Ti6TaMoCu4 (I4/mmm) by DFT-r2SCAN => density of states within about 0.4 eV of the Fermi energy 1.214 states/eV per atom, maximum zone-centre phonon frequency ω_max of the modelled cell 269.5 cm-1
Sc3Pd2In3 (P-62m, no. 189) by OFR2 => density of states within about 0.4 eV of the Fermi energy 0.577 states/eV per atom
Ba2RhPdGa (P4/nmm) by HSE12 (remark: doubtful) => density of states within about 0.2 eV of the Fermi energy 0.322 states/eV per atom
YSiO(11-20) (R-3m, no. 166), film 3.8 angstroms in thickness by DFT-HSE06 => ionization potential (IP) 3.73 eV
CaY3In8 (R3m, no. 160) by DFT-r2SCAN => density of states within about 0.4 eV of the Fermi energy 0.506 states/eV per atom
La3ScLu4S12 (Pm, no. 6) by DFT-PBEsol => harmonic mean of the directional hole effective masses 0.521 m0, ΔH_mix relative to LaLuS3 (Pnma) and ScLuS3 (Pnma) 10.35 meV atom⁻¹
HfZr7C4N (R3m) by DFT-HSE06 => cell volume per atom 15.6 Å³ per atom
Ga3AlP2Sb2 (P3m1, no. 156), neutral antimony-site vacancy (VSb) (next to 3 Al and 1 Ga), 32-site supercell by HSEsol => density of states within about 0.4 eV of the Fermi energy 0.095 states/eV per atom